Simulation summary

a free-standing (101) film of 5 cation layers cut from tetragonal (P42/nmc) Hf0.5Zr0.5O2, indexed on a 3.6 × 3.6 × 5.2 Å cell, Hf and Zr in alternate planes, with 3 NH3 taken up on each face per 45 Å² cell | r2SCAN+rVV10 (remark: not checked against measurements; it may have no barrier to the lower form; only metastable) | surface energy (mean of both faces, relative to the crystal and free NH3 at 0 K): 0.43 J m-2 | energy with respect to the bulk monoclinic (P21/c) phase and isolated NH3 at 0 K: 216.5 meV per cation | average adsorption energy E_ads per NH3 molecule, referenced to the clean slab (negative if favourable): -1.009 eV | excess energy over the most stable geometry identified for the same slab: 13 meV per cation
a free-standing (101) film of 5 cation layers cut from tetragonal (P42/nmc) ZrO2, indexed on a 3.6 × 3.6 × 5.2 Å cell, with 4 × (O added as a peroxide) on each face per 45 Å² cell | LDA on r2SCAN+rVV10 geometries (remark: not checked against measurements) | surface energy (mean of both faces, relative to the crystal and free O2 at 0 K): 1.54 J m-2 | energy with respect to the bulk monoclinic (P21/c) phase and isolated O2 at 0 K: 490.7 meV per cation | bulk energy of the parent phase with respect to monoclinic P21/c bulk: 54.7 meV per cation | adsorption energy per O atom as peroxide, relative to the bare film and O2 (negative if favorable): 0.089 eV | abs(E_vac(top face) − E_vac(bottom face)): 0.12 eV
slab model of the monoclinic HfO2 (011) surface (P21/c, free-standing, 8 cation layers), each surface carrying 3 added NH3 per 37 Å² | one-shot HSE06 on r2SCAN+rVV10 orbitals and geometries (remark: not checked against measurements) | surface energy (mean of both faces, relative to the crystal and free NH3 at 0 K): 0.42 J m-2 | energy with respect to the bulk monoclinic (P21/c) phase and isolated NH3 at 0 K: 122.9 meV per cation | average adsorption energy E_ads per NH3 molecule, referenced to the clean slab (negative if favourable): -0.924 eV